{"formula": "BiInS3", "sg": "P21/m", "case": "interstitial Bi, in the growth that favours it most", "xc": "r2SCAN+rVV10 with HSE06 band edges", "remark": "further charges may be stable", "formation energy E_f of the defect with charge +2 for a Fermi level at the top of the valence band [eV]": -1.28, "formation energy E_f of the defect with charge +1 for a Fermi level at the top of the valence band [eV]": 0.00}
{"formula": "alpha-quartz-type gallium arsenate", "xc": "r2SCAN", "root-mean-square displacement of Ga along one axis at 298 K [angstrom]": 0.090, "root-mean-square displacement of As along one axis at 298 K [angstrom]": 0.085, "root-mean-square displacement of O along one axis at 298 K [angstrom]": 0.114}
{"formula": "hexagonal NbAuS2", "sg": "P-6m2", "xc": "r2SCAN", "electric field gradient V_zz at Au [×10²¹ V/m²]": -41.1, "asymmetry parameter of the electric field gradient at Au": 0.00, "size of the Au NMR quadrupolar coupling C_Q [MHz]": 544, "frequency of the uppermost Au NQR line [MHz]": 272}
{"formula": "TiMnGe", "sg": "P-62m", "xc": "r2SCAN + SOC", "Ti orbital magnetic moment (spin quantization axis along c) [μ_B]": -0.015, "Mn orbital magnetic moment (spin quantization axis along c) [μ_B]": 0.010, "orbital magnetic moment of titanium with spins along [1 −1 0] [μ_B]": -0.016, "orbital magnetic moment of manganese with spins along [1 −1 0] [μ_B]": 0.011}